DFT results

crystal, symmetry, system, method, remark, result, experiment
B2 AlIr, Pm-3m, "Cr_Al, 1 in 16", r2SCAN meta-GGA, -, lattice constant a 2.996 angstrom; average nearest-neighbor distance at the 8-coordinate dopant site 2.622 angstrom; change in cell volume per atom 0.290 %, -
Nb3Ti3GeSi2, P-62m, -, r2SCAN meta-GGA, -, lattice constant a 6.850 angstrom; cell length c 3.557 angstrom; D_calc 6.332 g/cm3; ⟨d_NN⟩ 2.594 angstrom; minimum nearest-neighbour distance 2.507 angstrom, -
Cu3SbSe4, P-43m, -, r2SCAN meta-GGA, -, lattice constant a 5.658 angstrom, -
ordered Ga0.6Al0.4As0.4Sb0.6, I-4m2, -, HSE06 hybrid DFT, -, lattice constant a 4.219 angstrom; cell length c 29.74 angstrom; D_calc 4.881 g/cm3; ⟨d_NN⟩ 2.556 angstrom; minimum nearest-neighbour distance 2.505 angstrom, -
Sn2NbZrS8, Pm, "Al_Sn (site 2 of 2), 1 in 8", r2SCAN+D3(BJ), -, lattice constant a 6.393 angstrom; lattice parameter b 3.586 angstrom; cell length c 11.74 angstrom; average nearest-neighbor distance at the 6-coordinate dopant site 2.500 angstrom; change in cell volume per atom -0.988 %, -
Sc8CAs3S3, R-3m, "P substituting for As, 1 in 6", r2SCAN meta-GGA, -, lattice constant a 7.417 angstrom; cell length c 18.35 angstrom; average nearest-neighbor distance at the 6-coordinate dopant site 2.601 angstrom; change in cell volume per atom -0.672 %, -
Ba2SiSe4, P21/m, "Rb_Ba (11-fold site), 12.5% Rb", r2SCAN meta-GGA, -, lattice constant a 7.036 angstrom; lattice parameter b 6.883 angstrom; cell length c 9.385 angstrom; average nearest-neighbor distance at the 11-coordinate dopant site 3.602 angstrom; change in cell volume per atom -0.458 %, -
KSbF6, Fm-3m, -, DFT (PBEsol), -, lattice constant a 9.049 angstrom; D_calc 2.464 g/cm3; ⟨d_NN⟩ 1.995 angstrom; minimum nearest-neighbour distance 1.906 angstrom, "KSbF6 (cubic, Ia-3): density 3.457 g/cm³"
GaHg2CuTe4, I-42m, "Sb_Te, 1 in 16", r2SCAN meta-GGA, -, lattice constant a 6.220 angstrom; cell length c 12.86 angstrom; average nearest-neighbor distance at the 4-coordinate dopant site 2.650 angstrom; change in cell volume per atom -0.365 %, -
Pd6ScSb, P4/mmm, "Ga_Sb, 1 in 4", r2SCAN meta-GGA, -, lattice constant a 5.603 angstrom; cell length c 4.008 angstrom; average nearest-neighbor distance at the 12-coordinate dopant site 2.788 angstrom; change in cell volume per atom -1.118 %, -
NiIrGe2Si2, R-3m, -, r2SCAN meta-GGA, -, lattice constant a 4.005 angstrom; cell length c 19.73 angstrom, -
Pt2Te3, R-3m, "Ga_Pt (next to 6 Te), 6.25% Ga", r2SCAN meta-GGA, -, lattice constant a 4.016 angstrom; cell length c 53.74 angstrom; average nearest-neighbor distance at the 6-coordinate dopant site 2.793 angstrom; change in cell volume per atom 0.922 %, -
ordered Mg0.5Zn0.5O, P63mc, -, r2SCAN meta-GGA, -, lattice constant a 3.236 angstrom; cell length c 10.42 angstrom, -
Fe4CoB2Si, Fmmm, "P substituting for B, 1 in 8", r2SCAN meta-GGA, -, lattice constant a 7.915 angstrom; lattice parameter b 7.817 angstrom; cell length c 10.22 angstrom; average nearest-neighbor distance at the 9-coordinate dopant site 2.229 angstrom; change in cell volume per atom 1.943 %, -
Y2GeMoO8, I-4, "La substituting for Y (site 2 of 2), 10% La", HSE06 hybrid DFT, -, lattice constant a 5.104 angstrom; cell length c 11.10 angstrom; average nearest-neighbor distance at the 8-coordinate dopant site 2.480 angstrom; change in cell volume per atom 1.324 %, -
Sc5S2, C2/c, -, r2SCAN meta-GGA, -, lattice constant a 14.95 angstrom; lattice parameter b 6.067 angstrom; cell length c 6.318 angstrom; D_calc 3.381 g/cm3; ⟨d_NN⟩ 2.587 angstrom; conventional-cell β 97.81 degrees, -
barium chromate (BaCrO4), I41/amd, -, HSE06 hybrid DFT, -, lattice constant a 7.893 angstrom; cell length c 6.826 angstrom; D_calc 3.956 g/cm3; ⟨d_NN⟩ 1.817 angstrom; minimum nearest-neighbour distance 1.633 angstrom, "BaCrO4 (orthorhombic, Pnma): density 4.5 g/cm³ (298 K)"
AlAg2Y, Fm-3m, -, r2SCAN meta-GGA, -, lattice constant a 6.803 angstrom, -
Zn4AuRh3, Pmmm, "Li_Zn (next to 4 Au and 4 Rh), 1 in 16", r2SCAN meta-GGA, -, lattice constant a 3.104 angstrom; lattice parameter b 4.192 angstrom; cell length c 8.413 angstrom; average nearest-neighbor distance at the 8-coordinate dopant site 2.591 angstrom; change in cell volume per atom -0.636 %, -
Ni2Pd3CoFe2, R3m, -, DFT (PBEsol), -, lattice constant a 2.617 angstrom; cell length c 50.29 angstrom, -
HfSc3C2Sb2, P3m1, -, r2SCAN meta-GGA, -, lattice constant a 3.419 angstrom; cell length c 14.07 angstrom; D_calc 6.772 g/cm3; ⟨d_NN⟩ 2.483 angstrom; minimum nearest-neighbour distance 2.283 angstrom, -
hafnium disulphide (HfS2), Fd-3m, -, r2SCAN meta-GGA, doubtful, lattice constant a 10.33 angstrom, -
Ag3AuMg, Cmcm, -, r2SCAN meta-GGA, -, lattice constant a 4.032 angstrom; lattice parameter b 21.08 angstrom; cell length c 4.076 angstrom; D_calc 10.45 g/cm3; ⟨d_NN⟩ 2.867 angstrom; minimum nearest-neighbour distance 2.867 angstrom, -
pentavanadium octasulfide (V5S8), C2/m, "Fe_V (site 1 of 3), 1 in 10", DFT (PBEsol), -, lattice constant a 11.11 angstrom; lattice parameter b 6.499 angstrom; cell length c 7.657 angstrom; average nearest-neighbor distance at the 6-coordinate dopant site 2.280 angstrom; change in cell volume per atom -2.826 %, -
MgPb7Se8, P-1, -, r2SCAN meta-GGA, -, lattice constant a 4.305 angstrom; lattice parameter b 7.509 angstrom; cell length c 14.28 angstrom, -
BiZrY, I4/mmm, "Pb_Bi, 1 in 10", r2SCAN meta-GGA, -, lattice constant a 4.336 angstrom; cell length c 16.97 angstrom; average nearest-neighbor distance at the 9-coordinate dopant site 3.136 angstrom; change in cell volume per atom 0.043 %, -
Ni4ZrP2, P42/mnm, "Nb_Zr, 1 in 4", r2SCAN meta-GGA, -, lattice constant a 6.873 angstrom; cell length c 3.532 angstrom; average nearest-neighbor distance at the 18-coordinate dopant site 2.900 angstrom; change in cell volume per atom -0.984 %, -
Ta5Ru3, P4/mmm, -, r2SCAN meta-GGA, -, lattice constant a 3.174 angstrom; cell length c 12.94 angstrom, -
SnBePAs, I212121, -, r2SCAN meta-GGA, -, lattice constant a 5.507 angstrom; lattice parameter b 5.510 angstrom; cell length c 11.09 angstrom, -
GaBP2, P-4m2, "Se substituting for P, 1 in 16", r2SCAN meta-GGA, -, lattice constant a 3.508 angstrom; cell length c 5.144 angstrom; average nearest-neighbor distance at the 4-coordinate dopant site 2.379 angstrom; change in cell volume per atom 1.228 %, -
lead tetraborate (PbB4O7), Pmn21, "P_O (site 1 of 4), 1 in 28", HSE06 hybrid DFT, -, lattice constant a 11.27 angstrom; lattice parameter b 4.485 angstrom; cell length c 4.238 angstrom; average nearest-neighbor distance at the 2-coordinate dopant site 1.927 angstrom; change in cell volume per atom 4.247 %, -
Ga2Zn2YSr, P-3m1, -, r2SCAN meta-GGA, -, lattice constant a 4.463 angstrom; cell length c 7.768 angstrom; D_calc 5.537 g/cm3; ⟨d_NN⟩ 2.794 angstrom; minimum nearest-neighbour distance 2.577 angstrom, -